Simulation summary

Crystal	Symmetry	Method	Result
Co-Ni-Zn compound CoNi5Zn4	P4/mmm, tetragonal	DFT (r2SCAN)	L* 83; CIELAB red-green coordinate a* -1; CIE 1976 b* coordinate 9; C* 9
Zr4ZnAs (zirconium zinc arsenide)	P4/mcc, tetragonal	DFT (r2SCAN)	interband imaginary permittivity ε″ at 3 eV 12; interband imaginary permittivity ε″ at 5 eV 8.4
SrZnPdF6 (strontium zinc palladium fluoride)	P312, trigonal	DFT (r2SCAN)	electron effective mass m* 19.00 m₀
Y6Ge2PSe3	C2/m	DFT (r2SCAN)	interband imaginary permittivity ε″ at 0.5 eV 1.4; interband imaginary permittivity ε″ at 0.75 eV 1.5; interband imaginary permittivity ε″ at 1 eV 2.8; interband imaginary permittivity ε″ at 1.25 eV 6.6; interband imaginary permittivity ε″ at 1.5 eV 9.5; interband imaginary permittivity ε″ at 2 eV 8.8